Computed values

When HfVAl₂ (P4/mmm) is calculated with r2SCAN, the magnitude of the Hf spin magnetic moment with spin-orbit coupling is 0.24 Bohr magnetons and the magnitude of the V spin magnetic moment with spin-orbit coupling is 1.42 Bohr magnetons. When Ag₂HgRhF₈ (P2/m) is calculated with r2SCAN, the magnitude of the Ag spin magnetic moment with spin-orbit coupling is 0.16 Bohr magnetons, the magnitude of the Rh spin magnetic moment with spin-orbit coupling is 0.31 Bohr magnetons and the net spin moment with SOC is 0.97 μB per formula unit. We ran r²SCAN+rVV10 on YPu₂Br₆ (C2/m) and found that its magnitude of the Pu spin magnetic moment with spin-orbit coupling is 5.17 Bohr magnetons and its net spin moment with SOC is 12.14 μB per formula unit. We ran r²SCAN+U on Np6PuO12 (P-1) and found that its magnitude of the Pu spin magnetic moment with spin-orbit coupling is 4.15 Bohr magnetons and its net spin moment with SOC is 25.08 μB per formula unit. We ran r2SCAN on Pd₇Pt₂ (P-31m) and found that its magnitude of the Pd spin magnetic moment with spin-orbit coupling is 0.24 Bohr magnetons, its magnitude of the Pt spin magnetic moment with spin-orbit coupling is 0.22 Bohr magnetons and its net spin moment with SOC is 2.02 μB per formula unit. We ran r²SCAN+rVV10 on UHfS₄ (Imma) and found that its magnitude of the U spin magnetic moment with spin-orbit coupling is 1.75 Bohr magnetons and its net spin moment with SOC is 1.90 μB per formula unit. We ran r2SCAN on Sr₂NiNpS₅ (Cmc2₁) and found that its magnitude of the Ni spin magnetic moment with spin-orbit coupling is 1.28 Bohr magnetons and its magnitude of the Np spin magnetic moment with spin-orbit coupling is 2.75 Bohr magnetons. When RbAmTe₄ (P4/nbm) is calculated with r²SCAN+rVV10, the magnitude of the Am spin magnetic moment with spin-orbit coupling is 6.13 Bohr magnetons and the net spin moment with SOC is 6.10 μB per formula unit. When Tl₄CrBr₇ (C2/m) is calculated with r²SCAN+U+rVV10, the magnitude of the Cr spin magnetic moment with spin-orbit coupling is 3.05 Bohr magnetons and the net spin moment with SOC is 3.07 μB per formula unit. We ran r2SCAN on LiNpHfS4 (Imma) and found that its magnitude of the Np spin magnetic moment with spin-orbit coupling is 3.42 Bohr magnetons and its net spin moment with SOC is 3.87 μB per formula unit. We ran r2SCAN on FrAmO₂ (P6₃/mmc) and found that its magnitude of the Am spin magnetic moment with spin-orbit coupling is 5.30 Bohr magnetons and its net spin moment with SOC is 5.83 μB per formula unit. When Ca₄Th₃UN₈ (R-3m) is calculated with r2SCAN, the magnitude of the U spin magnetic moment with spin-orbit coupling is 1.11 Bohr magnetons and the net spin moment with SOC is 1.49 μB per formula unit.